First-principles data

| Crystal | Space group | Case | Theory | Remark | Result |
|---|---|---|---|---|---|
| GaBAs2 | R3m | +3% uniaxial strain along [0001], other dimensions held | GGA-PBEsol | - | strain energy 10.72 meV/atom; σ (uniaxial, tension positive) 6.279 GPa |
| ordered Mg0.5Zn0.5O | P3m1 | +4.5% strain along [0001], no Poisson relaxation | PBEsol+D3 | - | strain energy 11.18 meV/atom; σ (uniaxial, tension positive) 6.753 GPa |
| AlBN2 | Cm | (001) biaxial strain, ε_∥ = +1%, ε_⊥ = 0 | rev-vdW-DF2 | - | strain energy 2.925 meV/atom; direction-averaged in-plane stress σ_ip (positive for tension) 5.199 GPa |
| MoPt | Pmma | +1.5% biaxial strain in the (010) plane | MEAM (force field) | - | strain energy 9.711 meV/atom; direction-averaged in-plane stress σ_ip (positive for tension) 6.550 GPa |
| NaCl-type sodium bromide | - | +3% isotropic strain within the (111) plane | r²SCAN | - | strain energy 5.400 meV/atom; direction-averaged in-plane stress σ_ip (positive for tension) 1.053 GPa |
| 3C-carborundum | F-43m | uniaxial [110] strain of -2.4% | PET-MAD-S 1.6 (machine-learned potential) | - | strain energy 8.323 meV/atom; σ (uniaxial, tension positive) -10.82 GPa |
| ordered AlAs0.5Sb0.5 | P-4m2 | +0.75% isotropic strain within the (001) plane | PET-OMat-S (machine-learned potential) | - | strain energy 0.833 meV/atom; direction-averaged in-plane stress σ_ip (positive for tension) 0.656 GPa |
| Au (gold) | - | (001) biaxial strain, ε_∥ = +2%, ε_⊥ = 0 | EAM (force field) | - | strain energy 13.60 meV/atom; direction-averaged in-plane stress σ_ip (positive for tension) 6.089 GPa |
| CuAu-ordered Ga2PAs | P-4m2 | -2% biaxial strain in the (001) plane | LDA | - | strain energy 7.322 meV/atom; direction-averaged in-plane stress σ_ip (positive for tension) -2.853 GPa |
| GaSb (gallium(III) antimonide) | - | (110) biaxial strain, ε_∥ = +1.5%, ε_⊥ = 0 | LAK | - | strain energy 5.114 meV/atom; direction-averaged in-plane stress σ_ip (positive for tension) 1.627 GPa |
| GaAs (gallium monoarsenide) | - | uniaxial [001] strain of +3% | PET-OMAD-S+D3(BJ) (machine-learned potential) | - | strain energy 4.376 meV/atom; σ (uniaxial, tension positive) 2.194 GPa |
| BN | F-43m | +3.6% uniaxial strain along [001] | r²SCAN | - | strain energy 17.55 meV/atom; σ (uniaxial, tension positive) 27.23 GPa |
| magnesite (MgCO3) | R-3c | +0.5% biaxial strain in the (0001) plane | PET-MAD-S 1.6+D3(BJ) (machine-learned potential) | - | strain energy 0.414 meV/atom; direction-averaged in-plane stress σ_ip (positive for tension) 1.450 GPa |
| ordered Mg0.5Zn0.5Se | R-3m | uniaxial [0001] strain of -1.2% | MACE-MPA-0 (machine-learned potential) | - | strain energy 0.894 meV/atom; σ (uniaxial, tension positive) -1.186 GPa |
| AlAs (aluminium arsenide) | - | uniaxial [001] strain of -1.6% | GFN1-xTB (tight binding) | - | strain energy 0.797 meV/atom; σ (uniaxial, tension positive) -0.673 GPa |
| wurtzite CdSe | P63mc | -3% biaxial strain in the (0001) plane, other dimensions held | Stillinger-Weber (force field) | - | strain energy 21.44 meV/atom; direction-averaged in-plane stress σ_ip (positive for tension) -4.367 GPa |
| α-magnesium dihydride | P42/mnm | +6.75% [001]/[100] shear strain | r²SCAN | - | strain energy 5.830 meV/atom; tangential stress 2.761 GPa |
| GaP (gallium monophosphide) | - | -2.25% isotropic strain within the (001) plane | GFN1-xTB (tight binding) | - | strain energy 8.005 meV/atom; direction-averaged in-plane stress σ_ip (positive for tension) -2.615 GPa |
| TiSb2 | I4/mcm | +1.5% biaxial strain in the (001) plane, other dimensions held | GGA-PBEsol | - | strain energy 7.102 meV/atom; direction-averaged in-plane stress σ_ip (positive for tension) 3.443 GPa |
| GaAlPSb | Pmm2 | uniaxial [010] strain of -2.4% | PBE+D3(BJ) | - | strain energy 4.786 meV/atom; σ (uniaxial, tension positive) -2.659 GPa |
| InGaN2 | P3m1 | +2.4% biaxial strain in the (0001) plane, other dimensions held | MACE-MPA-0 (machine-learned potential) | - | strain energy 12.85 meV/atom; direction-averaged in-plane stress σ_ip (positive for tension) 5.991 GPa |
| rock salt strontium monoxide | - | -3% isotropic strain within the (001) plane | GGA-PBEsol | - | strain energy 22.60 meV/atom; direction-averaged in-plane stress σ_ip (positive for tension) -7.679 GPa |
| InAlN2 | R3m | -0.8% biaxial strain in the (0001) plane | PET-OMAD-S (machine-learned potential) | - | strain energy 1.653 meV/atom; direction-averaged in-plane stress σ_ip (positive for tension) -2.616 GPa |
| beta-elemental tin | I41/amd | +2% isotropic strain within the (001) plane | GFN1-xTB (tight binding) | - | strain energy 13.75 meV/atom; direction-averaged in-plane stress σ_ip (positive for tension) 4.790 GPa |
| C15 ZrW2 | - | (110) biaxial strain, ε_∥ = +1%, ε_⊥ = 0 | MACE-MPA-0 (machine-learned potential) | - | strain energy 5.920 meV/atom; direction-averaged in-plane stress σ_ip (positive for tension) 4.934 GPa |
| δ-Al3Ni2 | - | +3% strain along [0001], no Poisson relaxation | EAM (force field) | - | strain energy 5.140 meV/atom; σ (uniaxial, tension positive) 3.384 GPa |
| zinc blende cadmium monosulfide | F-43m | uniaxial [111] strain of +3.6% | GGA-PBEsol | - | strain energy 6.665 meV/atom; σ (uniaxial, tension positive) 2.630 GPa |
| CdTe (cadmium(II) telluride) | - | +2.25% isotropic strain within the (111) plane | LDA | - | strain energy 7.676 meV/atom; direction-averaged in-plane stress σ_ip (positive for tension) 1.709 GPa |
| In | I4/mmm | +2% uniaxial strain along [100] | GGA-PBEsol | doubtful | strain energy -0.421 meV/atom |
| ZnSiN2 (zinc silicon nitride) | P3m1 | (0001) biaxial strain, ε_∥ = +2%, ε_⊥ = 0 | PET-OMat-S (machine-learned potential) | - | strain energy 10.29 meV/atom; direction-averaged in-plane stress σ_ip (positive for tension) 7.357 GPa |
| β-cristobalite SiO2 | I-42d | +1% uniaxial strain along [001] | non-SCC DFTB (tight binding) | - | strain energy 0.375 meV/atom; σ (uniaxial, tension positive) 0.870 GPa |
| B2NAs | P-4m2 | +1% isotropic strain within the (100) plane | GFN1-xTB (tight binding) | - | strain energy 3.144 meV/atom; direction-averaged in-plane stress σ_ip (positive for tension) 5.169 GPa |